Computed values

crystal  space group  case  method  remark  substitution energy [eV]
Ca₂IrAgC  P4/mmm, #123  Pt-on-Ag substitution (Pt_Ag), 1 out of 6  r²SCAN  -  -0.7
NbNiB  P6̄2m, #189  Co-on-Ni substitution (Co_Ni), 1 out of 9  SevenNet-l3i5 (machine-learned potential)  -  0.1
BaCuZnAl  R3m, #160  Cd-on-Al substitution (Cd_Al), 1 out of 8  GGA-PBEsol  -  0.4
titania-II  Pbcn, #60  Co-on-Ti substitution (Co_Ti), 1 out of 8  GGA-PBEsol  doubtful  7.3
MgAu₂F₈  C2/m, #12  O-on-F substitution (O_F) (site 1 of 3), 1 out of 24  rVV10  -  2.7
D022 TiAl3  I4/mmm  Cu substituting for Al (site 1 of 2), 1 in 27  r²SCAN  -  1.1
Sc₂TeSe  P6₃/mmc, #194  S-on-Te substitution (S_Te), 1 out of 8  HSE  -  -0.8
wolframite-type magnesium molybdate  P2/c, #13  Ta-on-Mo substitution (Ta_Mo), 1 out of 4  SOGGA  -  -0.6
Y₆RuIn₂  P31m, #157  Sn-on-In substitution (Sn_In), 1 out of 6  DFT-LDA  doubtful: it includes the strain energy of another functional's geometry  -0.9
Hf5RuZn4  P4/mmm  Ti substituting for Hf (site 1 of 3), 1 in 20  HSE  doubtful: it includes the strain energy of another functional's geometry  0.1
Mg₃Au  P31m, #157  Ni-on-Au substitution (Ni_Au), 1 out of 18  HSE  -  1.3
Bi₄As₂Se₃  P3̄m1, #164  Ge-on-As substitution (Ge_As), 1 out of 8  vdW-DF3-opt2  doubtful  0.9
CrPt₂Pd  P4/mmm, #123  Ni-on-Cr substitution (Ni_Cr), 1 out of 8  r²SCAN  -  1.1
K₃HWOS₄  Pmn2₁, #31  I-on-S substitution (I_S) (site 2 of 3), 1 out of 16  MS-B86bl  doubtful: it includes the strain energy of another functional's geometry  0.7
Chevrel phase CaMo₆Se₈  -  Te-on-Se substitution (Te_Se) (next to 1 Ca and 3 Mo), 1 out of 16  r²SCAN  -  1.1
CsLiCl₂  P4/nmm, #129  Te-on-Cl substitution (Te_Cl) (6-fold site), 1 out of 16  SevenNet-l3i5 (machine-learned potential)  -  3.2